Calculated properties

adsorbed-state conversion of Ti(NH)Br<sub>2</sub> into Ti(HBr)NBr on (100)-oriented TiN with nitrogen/titanium surface termination by optB88-vdW//rev-vdW-DF2 (remark: the same calculation in rev-vdW-DF2 missed its lab check) -> intrinsic activation energy of the surface step, from the adsorbed reactant 2.96 eV
O at an interstitial site in amorphous In-Ga oxide (In:Ga = 2:1 at. ratio), at a site where it rests at charge 0 as a peroxide ion, with O bonded to Ga at 1.98 Å, In at 2.30 Å, In at 2.32 Å, and O bonded to Ga at 2.13 Å, In at 2.13 Å, Fermi level at the conduction band minimum, against ½O2 by HISS (remark: a learned potential made the glass; not checked against measurements, and a related check on crystals missed; a single hole may be bound too weakly; one site in one model) -> defect formation energy E^f[X^q] for q = -1 0.19 eV
Cl occupying the oxygen site in amorphous 3:2:1 In-Ga-Zn oxide, at an O site originally bonded to Ga at 1.86 Å, Ga at 1.95 Å, In at 2.15 Å, Fermi level at the conduction band minimum, against ½Cl2 and ½O2 by HSE06 (remark: a learned potential made the glass; not checked against measurements; one site in one model; includes a lasting rearrangement of the glass) -> defect formation energy E^f[X^q] for q = +1 1.10 eV, defect formation energy E^f[X^q] for q = -1 3.49 eV
HfO2 (Pca21), Ba on Hf's site by DD-RSH-CAM -> FWHM at room temperature of the luminescence from electron capture by a centre of charge -1 0.82 eV
Cl-terminated Si(100)-(2×1), one Cl per surface dimer atom, reaction GeCl4 → GeCl3* + Cl* (opening one of the surface's Si-Si bonds), 1.18 nm² cell, gas at 10 Pa by transition-state theory on HSE06-D3(BJ)//r2SCAN+rVV10 (remark: r2SCAN+rVV10 missed its lab check on sticking probabilities; a higher saddle may lie on the way; its electronic state is in doubt; the product can fall back, so it assumes a further step that takes 1 s; the saddle covers only part of the step) -> log10 of the net rate per site in s⁻¹ at 150 °C, ignoring competing reactions -26.9, log10 of the net rate per site in s⁻¹ at 250 °C, ignoring competing reactions -24.2, log10 of the net rate per site in s⁻¹ at 350 °C, ignoring competing reactions -22.3, log10 of the net rate per site in s⁻¹ at 450 °C, ignoring competing reactions -21.0
gaseous ReCp(CO)2(PMe3) by PBE0-D3(BJ) -> μ 4.96 D, highest occupied molecular orbital eigenvalue, ε<sub>HOMO</sub> -5.85 eV, computed ΔE<sub>HOMO</sub>-LUMO 5.43 eV, zero point energy 570.6 kJ mol⁻¹, entropy at 298 K and standard pressure 533 J/(mol K), calculated harmonic wavenumber of the strongest IR absorption band 1981 1/cm
Al–Sc co-doped polar o-phase HfO<sub>2</sub> (Pca2_1) with Al on 6.25% and Sc on 6.25% of cation sites, compensated by vacancies on 3.12% of O sites, stress-free, one quasi-random Hf28Al2Sc2O62 cell by r2SCAN+rVV10 -> mean static k value at fixed strain 31.0, clamped static relative permittivity along a (long axis) 19.6, ε<sub>22</sub>^S (static) 27.5, polar-axis (c) static dielectric constant, strain-clamped 46.0
two-atom system of uncharged Pd and Hf in free space, lowest electronic state found, head-on collision, by centre-of-mass energy by scalar-relativistic CCSD(T) (remark: not checked against measurements) -> internuclear separation at closest approach for E = 300 eV 0.942 Å, internuclear separation at closest approach for E = 1000 eV 0.717 Å, internuclear separation at closest approach for E = 3000 eV 0.529 Å